Computed values

With HSE06, we obtain for ordered Cd$_{0.8}$Hg$_{0.2}$Te (No. 160) an E$_{form}$ of -0.54 eV atom⁻¹.

Calculations on Fe2CoSn3 (Cmmm) with PBEsol yield an E$_{form}$ of -0.07 eV atom⁻¹.

Calculations on the Ti-Nb-Mn compound TiNbMn$_{4}$ (No. 216) with SevenNet-0 (machine-learned potential) yield an E$_{form}$ of -0.26 eV atom⁻¹.

With PBEsol, we obtain for NaAgTe (sodium silver telluride) (No. 129) an E$_{form}$ of -0.52 eV atom⁻¹.

Calculations on the Ni-In-Sn-Bi compound NiIn$_{2}$SnBi (No. 156) with HSE06 yield an E$_{form}$ of 0.03 eV atom⁻¹.

Calculations on KVCl6 (F-43m) with HSE06 yield an E$_{form}$ of -1.29 eV atom⁻¹.

With optB88-vdW, we obtain for GeC2N2S2 (P-1) (remark: doubtful: it includes the strain energy of another functional's geometry) an E$_{form}$ of 0.08 eV atom⁻¹.

Calculations on IrSnSe (iridium tin selenide) (No. 14) with r2SCAN yield an E$_{form}$ of -0.46 eV atom⁻¹.

Calculations on the Hf-Cr-Pt compound Hf$_{2}$Cr$_{3}$Pt (No. 166) with PET-OMat-S (machine-learned potential) yield an E$_{form}$ of -0.34 eV atom⁻¹.

Calculations on Na$_{2}$CdSnCl$_{6}$ (sodium cadmium tin chloride) (No. 146) with PBEsol yield an E$_{form}$ of -1.39 eV atom⁻¹.

With r²SCAN+D3(BJ), we obtain for ZrSnSSe3 (Cm) an E$_{form}$ of -1.08 eV atom⁻¹.

Calculations on Zr$_{2}$PtS$_{4}$Se$_{2}$ (No. 156) with LDA (remark: doubtful: it includes the strain energy of another functional's geometry) yield an E$_{form}$ of -1.21 eV atom⁻¹.

Calculations on Al$_{2}$MoVN$_{4}$ (aluminum molybdenum vanadium nitride) (No. 156) with MACE-MPA-0 (machine-learned potential) yield an E$_{form}$ of -0.79 eV atom⁻¹.

With vdW-DF-C09, we obtain for the Ti-V-Ir compound TiV$_{2}$Ir (No. 216) an E$_{form}$ of -0.52 eV atom⁻¹.

Calculations on the Ti-Ga-Al compound TiGaAl (No. 129) with vdW-DF-cx yield an E$_{form}$ of -0.36 eV atom⁻¹.

Calculations on the Ta-W compound TaW$_{3}$ (No. 71) with AM05+SOC (remark: doubtful: it includes the strain energy of another functional's geometry) yield an E$_{form}$ of -0.07 eV atom⁻¹.

With PBEsol, we obtain for Ti$_{3}$Mo$_{2}$Si$_{2}$C$_{7}$ (No. 160) an E$_{form}$ of 0.07 eV atom⁻¹.

With rMS-RPBEl, we obtain for Ta$_{2}$Mo$_{4}$C$_{3}$N$_{3}$ (No. 156) an E$_{form}$ of -0.24 eV atom⁻¹.

Calculations on the Y-Pd-Li compound YPdLi$_{4}$ (No. 216) with PET-MAD-S 1.6 (machine-learned potential) yield an E$_{form}$ of -0.10 eV atom⁻¹.

With PET-OMat-S (machine-learned potential), we obtain for the Ta-Ni-Pt compound Ta$_{6}$NiPt$_{3}$ (No. 38) an E$_{form}$ of -0.42 eV atom⁻¹.

Calculations on orthorhombic lanthanum gallate with SevenNet-l3i5 (machine-learned potential) yield an E$_{form}$ of -2.68 eV atom⁻¹.

Calculations on Mg2ZrTaN4 (P2/m) with r2SCAN yield an E$_{form}$ of -1.43 eV atom⁻¹.

With PET-MAD-S 1.6 (machine-learned potential), we obtain for Ti$_{2}$Ge (titanium germanide) (No. 140) an E$_{form}$ of -0.60 eV atom⁻¹.

With AM05, we obtain for NaAlSnSe$_{4}$ (sodium aluminum tin selenide) (No. 82) an E$_{form}$ of -0.71 eV atom⁻¹.

Calculations on CaRh$_{2}$GaSi (calcium rhodium gallium silicide) (No. 107) with PET-OMat-S (machine-learned potential) yield an E$_{form}$ of -0.85 eV atom⁻¹.

Calculations on W2Al2S5O3 (P1) with AM05 yield an E$_{form}$ of -1.13 eV atom⁻¹.

Calculations on MgSnSe$_{3}$ (magnesium tin selenide) (No. 148) with PBEsol yield an E$_{form}$ of -0.65 eV atom⁻¹.

Calculations on MoSiSb (I4mm) with r²SCAN+D3(BJ)+SOC yield an E$_{form}$ of 0.08 eV atom⁻¹.

Calculations on Ce$_{3}$AlN (cerium aluminum nitride) (No. 221) with MACE-MPA-0 (machine-learned potential) yield an E$_{form}$ of -0.75 eV atom⁻¹.

Calculations on the Ca-Sc-Zn compound CaScZn$_{4}$ (No. 47) with SOGGA11 yield an E$_{form}$ of -0.30 eV atom⁻¹.

Calculations on TaMo2CN2 (Cm) with HSE06 (remark: doubtful: it includes the strain energy of another functional's geometry) yield an E$_{form}$ of -0.58 eV atom⁻¹.

With LDA, we obtain for CsKGe$_{2}$F$_{6}$ (No. 6) (remark: doubtful: it includes the strain energy of another functional's geometry) an E$_{form}$ of -2.63 eV atom⁻¹.